{"formula": "surface step Rh(CH2CHCHCH2)* + O* → Rh(CH2CHCHCH)* + OH* on the (100) face of rhodium", "xc": "rev-vdW-DF2", "remark": "this method missed its lab check", "activation energy E_a (reference: reactants adsorbed separately) [eV]": 1.24}
{"formula": "one HCl molecule on free-standing monolayer 1H-MoS2 with a vacancy of one Mo and all its six S neighbours", "case": "at its physisorption site", "xc": "rev-vdW-DF2 on r2SCAN+rVV10 geometries", "remark": "the molecule can also react with the sheet", "net spin magnetisation [Bohr magnetons]": 6}
{"formula": "Si0.5Ge0.5(100)-(2×1), with one Cl on each dimer atom", "case": "etch step (*Ge)2(*GeCl)SiCl + Cl(g) → (*Ge)(*GeCl)SiCl2 + *Ge• (Cl• breaking the Si-Ge back bond, from the Si side), site with one Si atom initially bonded to one Cl (2.04 Å) and three Ge (2.38, 2.39, 2.46 Å), 1.22 nm² surface cell", "xc": "HSE06-D3(BJ)//r2SCAN+rVV10", "remark": "not checked against measurements; a structure isn't fully relaxed; its electronic state is in doubt; one random arrangement of the alloy; without the halogen atom's spin-orbit coupling", "ΔE_rxn (separated reactants → product) [eV]": -1.53}
{"formula": "amorphous Ga-Zn oxide (Ga:Zn = 1:2)", "case": "Zn atom (bonded to 4 O; 3.84 Å from the defect) at interstitial H (charge -1; as a hydroxyl; nearest metals Zn at 2.2 Å, Zn at 2.4 Å, Zn at 2.5 Å, Zn at 2.6 Å and Zn at 2.7 Å)", "xc": "DFT (r2SCAN)", "remark": "not checked against measurements; a learned potential made the glass; metals trap two of the electrons, and in HSE06 such forms are almost never as stable as charge +1; includes a lasting rearrangement of the glass; without the cell's charged background, about 0.2 eV higher per unit of positive charge; with the core hole its sign may differ", "ΔE_B(Zn 1s, initial state) with respect to the pristine-film Zn average [eV]": -0.33, "Zn 1s binding energy shift without final-state effects, relative to the same atom in the absence of the defect [eV]": -0.42}
{"formula": "InP (indium phosphide)", "sg": "No. 216", "case": "ordered substitutional alloy with Bi occupying 1/8 of the P sites, In8P7Bi (F-43m), uncharged cell, pure shear stress on (111) along [11-2], other stresses zero", "xc": "DFT (r2SCAN)", "true shear stress τ at γ = 21% [GPa]": 3.27, "true shear stress τ at γ = 22.8% [GPa]": 3.36, "true shear stress τ at γ = 24.5% [GPa]": 3.43, "true shear stress τ at γ = 26.2% [GPa]": 3.47, "true shear stress τ at γ = 28% [GPa]": 3.42, "true shear stress τ at γ = 31.5% [GPa]": 3.34}
{"formula": "bare C54-TiSi2(001)", "case": "Ru atom (bonded to 4 C, and to 2 Si and 2 Ti of the surface) of intact adsorbed RuCp2, coverage 0.64 per nm²", "xc": "PBEsol ΔSCF on r2SCAN+rVV10 geometries", "remark": "its lab check passed, but had no case like this; the thin slab distorts; the surface is metastable, as it has a lower form; partly dissociated, with a bond stretched by over 18%; its calibration, in a metal, may not carry over; a bond of the surface opens; less sure for a transition metal in a compound", "Ru 3d5/2 BE (vs. E_F, one-point calibration to experiment) [eV]": 279.20}
{"formula": "restructured fluorinated hexagonal-La2O3(0001) slab with F, after HF adsorption at 1.7 per nm²", "case": "1.20 nm² supercell", "xc": "HSE06//r2SCAN+rVV10", "remark": "a rebuilt layer, which a real surface needn't reach", "E_VBM − E_vac for the upper half of the slab [eV]": -6.93, "E_CBM − E_vac for the slab's top half [eV]": -0.93}
{"formula": "4H-SiC", "sg": "P63mc", "case": "Au on Si's site, 4H polytype, charge -2, spin 1/2, on the hexagonal site of Si, about Cs symmetry, nucleus: Si with 4 C at 1.84 to 1.90 Å, 3.07 Å from the atom with the most spin, mean of 2 alike", "xc": "PBEsol on HSE06 geometries", "remark": "rough, as it's sensitive to the k-mesh; the isotropic part lacks core polarization", "Fermi-contact hyperfine coupling a for silicon-29 [MHz]": 11.1, "anisotropic ²⁹Si hyperfine constant b (A∥ = a + 2b) [MHz]": -0.63}
{"formula": "c-CH(SiI)CHCHCHCH on CoSi2(110) with mixed Co/Si termination", "xc": "r2SCAN+rVV10//rev-vdW-DF2", "remark": "the same calculation in rev-vdW-DF2 missed its lab check", "formation energy relative to HI(g), SiH4(g), CH4(g) and H2(g) [eV]": 3.90}
{"formula": "OH-terminated α-cristobalite SiO2(101) with 4.9 single Si-OH groups per nm²", "case": "band of the Si-O stretch of OH bonded to Si (mixed with the bend of OH bonded to Si; motion of the slab's own bonds; 9 modes per cell) at the reacting site before the step O-SiMe3* + AlCl3 → O-AlCl2* + SiMe3Cl (earlier: SiMe3(NMe2) binds at O-H and loses NMe2 as HNMe2), 1.6 nm² surface cell", "xc": "DFT (PBEsol)", "remark": "not checked against measurements; rough, from few k-points", "I_IR per cell (in-plane, x + y) [km/mol]": 840}
{"formula": "the reaction MoCp(CO)2(NO)* → MoCp(CO)2* + NO* on Mo(321) precovered with 10.8 NH per nm²", "case": "1.67 nm² cell", "xc": "harmonic transition-state theory on RPBE//rev-vdW-DF2", "remark": "the surface itself rearranges; an adsorbed state may be short-lived; it may split as it lands; the barrier may be far too high, as the path may not begin at the reactant's lowest pose; only an estimate, as no saddle converged; may be too fast, as any rise to the separated fragments isn't counted", "log10(k_f/s⁻¹) at 200 °C": -14.6, "log10(k_f/s⁻¹) at 300 °C": -10.4, "log10(k_f/s⁻¹) at 400 °C": -7.3}
{"formula": "bare Cu(110)", "case": "band of the antisymmetric C-H stretch of CH3 bonded to Si (6 modes per cell) at the reacting site after the step SiMe3(NMe2) → SiMe3* + NMe2*, 1.1 nm² cell", "xc": "r2SCAN+rVV10", "remark": "not checked against measurements; the product may have lower forms", "IR intensity per cell with the field normal to the surface [km/mol]": 21}